DFT-PBE gives NbSSe (Cm) a density of states within about 0.4 eV of the Fermi energy of 0.666 states/eV per atom. DFT-PBEsol predicts that the Cu$_\text{Ni}$ defect in orthorhombic iron iridium nickel germanide (FeIr$_2$Ni$_4$Ge) (Pmmm) (doped with 25% copper, biaxially strained by -0.5% in the ordered crystal's own (100) plane) has a density of states within about 0.4 eV of the Fermi energy of 0.857 states/eV per atom, a spin polarization near E$_F$ of -20.10 %, a total spin moment m$_s$ of the cell of 4.842 Bohr magnetons and a maximum local spin moment of 2.870 Bohr magnetons.